Computed values

## orthorhombic Cs$_{3}$CuPdS$_{4}$ (Cmc2$_{1}$), element: Cu
harmonic phonons in HSE06 (as a correction to r²SCAN's) results
lowest optical phonon at Γ (negative if imaginary) by HSE06: 18 cm⁻¹
highest phonon at Γ without the LO shift by HSE06: 373 cm⁻¹
lowest phonon among the waves that double the cell (negative if imaginary) by HSE06: 13 cm⁻¹
most imaginary phonon (negative, or 0 if there is none) by HSE06: 0 cm⁻¹
top of the phonon spectrum by HSE06: 377 cm⁻¹
mean phonon frequency by HSE06: 154 cm⁻¹